First-principles data

LDA run on Sb2Se2Te (R-3m), Nb replacing Sb (Nb_Sb), site fraction 1/14 (remark: doubtful: it includes the strain energy of another functional's geometry) finished: energy of substitution = -0.20 eV